Simulation summary

BaAg₂O₂(100) surface (I4₁/amd), outermost layer a half-occupied layer of Ag, subsurface BaAgO₂, from the bulk band edges by DFT-HSE06 => CBM depth below vacuum 1.61 eV
Cs₃MgH₅(100) surface (I4/mcm), outermost layer Cs, subsurface 2 H, from the bulk band edges by DFT-HSE06 => CBM depth below vacuum 0.07 eV
LiB13C2 (Imma), (110) surface, ending in B over B, from the bulk band edges by DFT-HSE06 => CBM depth below vacuum 2.77 eV
Zn₂Si₂SbAs₃(11-1) surface (C2), outermost layer SiAs, subsurface ZnAs, from the bulk band edges by DFT-HSE06 => CBM depth below vacuum 3.86 eV
Pb₂As₃O₆Br(102) surface (P2₁/m), outermost layer Pb, subsurface O, from the bulk band edges by DFT-r2SCAN => CBM depth below vacuum 1.97 eV
ZnMnAl4Se8 (P-4), (110) surface, ending in MnAlSe2 (out of ZnMnAl2Se4) over Al2Se4, from the bulk band edges by r²SCAN+rVV10 => CBM depth below vacuum 4.07 eV
Cu₂MgGeSe₄(101) surface (I-42m), outermost layer Se, subsurface Ge, from the bulk band edges by DFT-r2SCAN => CBM depth below vacuum 4.93 eV
double perovskite Ba₂NiMoO₆(111) surface (Fm-3m), outermost layer a half-occupied layer of Ni, subsurface BaO₃, from the bulk band edges by r²SCAN+U => CBM depth below vacuum 2.14 eV
CaSc2O4 (Pnma), (001) surface, ending in O over O and Ca, from the bulk band edges by DFT-r2SCAN => CBM depth below vacuum 2.09 eV
Ca₂TiO₄(110) surface (Pnma), outermost layer 2 O, subsurface TiO, from the bulk band edges by DFT-HSE06 => CBM depth below vacuum 2.03 eV
C10H10Cl4MnN2 (C2/c), (22-1) surface, ending in H (out of HCl) over half a plane of H, Cl (out of HCl) and CH, from the bulk band edges by r²SCAN+rVV10 => CBM depth below vacuum 4.35 eV
TeSe₂(10-110) surface (R-3m), outermost layer Se, subsurface Se, Te and Se, from the bulk band edges by r²SCAN+rVV10 => CBM depth below vacuum 5.25 eV
NiSc₇Br₁₂(10-10) surface (R-3), outermost layer Br, subsurface Br, Br, Sc, Br, Sc, Br, ScBr and NiSc, from the bulk band edges by DFT-HSE06 => CBM depth below vacuum 3.36 eV
melilite-type strontium zinc silicate(110) surface, outermost layer SiO, subsurface 2 O, from the bulk band edges by DFT-r2SCAN => CBM depth below vacuum 2.09 eV
Zn₄OS₃(100) surface (P-43m), outermost layer a half-occupied layer of Zn, subsurface 2 S, from the bulk band edges by DFT-r2SCAN => CBM depth below vacuum 4.21 eV
Sn2OF5 (C2/m), (11-1) surface, ending in F over F, F, Sn and F, from the bulk band edges by DFT-r2SCAN => CBM depth below vacuum 6.60 eV
La₃Gd₅O₁₂(011) surface (I2₁2₁2₁), outermost layer GdO, subsurface O, from the bulk band edges by DFT-HSE06 => CBM depth below vacuum 0.28 eV
delta-tungsten(VI) oxide(001) surface, outermost layer O, subsurface WO₂, from the bulk band edges by DFT-HSE06 => CBM depth below vacuum 6.03 eV; vs expt.: WO3 (P21/c): electron affinity = 6.4 eV
CsMgH₃(01-12) surface (R-3m), outermost layer a half-occupied layer of H, subsurface Cs, from the bulk band edges by DFT-HSE06 => CBM depth below vacuum 1.01 eV
BaCa₂V₂O₈(0001) surface (R-3), outermost layer Ca, subsurface 3 O, from the bulk band edges by DFT-HSE06 => CBM depth below vacuum 1.12 eV
monocalcium aluminate-II(001) surface, outermost layer 2 O, subsurface O, from the bulk band edges by DFT-r2SCAN => CBM depth below vacuum 2.37 eV
Sr₃WO₆ (tristrontium tungstate) (P2₁/c), (010) surface plane, outermost layer O, subsurface O and SrO, from the bulk band edges by DFT-r2SCAN => CBM depth below vacuum 2.54 eV
Pb₉O₄Br₁₀(110) surface (P4/n), outermost layer a half-occupied layer of Br, subsurface Br and Pb, from the bulk band edges by DFT-HSE06 => CBM depth below vacuum 3.32 eV
La₃BiO₇(011) surface (Cmcm), outermost layer 2 O, subsurface O and 2 O, from the bulk band edges by DFT-HSE06 => CBM depth below vacuum 4.00 eV